First-principles data

Formula & Symmetry & Case & Functional & Mean-field Néel temperature T_N from linear-response theory [K] \\
\hline
NaFeO2 & Pna21 & transition: Néel & r²SCAN linear response, mean field & 1437 \\
Cs4Li2RuP4 & P-42m & - & r²SCAN linear response, mean field & 187 \\
NaCl-type MnTe & - & - & r²SCAN linear response, mean field & 124 \\
LiFeO2 & I-42d & transition: Néel & r²SCAN linear response, mean field & 1410 \\
tetragonal VInCl$_2$F$_2$ & P4/mmm & - & r²SCAN linear response, mean field & 89 \\
orthorhombic RhVAs & Pnma & - & r²SCAN linear response, mean field & 892 \\
tetragonal TcCsP & P4/nmm & - & r²SCAN linear response, mean field & 171 \\
tetragonal CoRbO$_2$ & I$\bar{4}$2d & transition: Néel & r²SCAN linear response, mean field & 1247 \\
cubanite (Fe$_2$CuS$_3$) & Pnma & - & r²SCAN linear response, mean field & 1438 \\
triclinic TcCrLa$_2$O$_8$ & P$\bar{1}$ & transition: Néel & r²SCAN linear response, mean field & 137 \\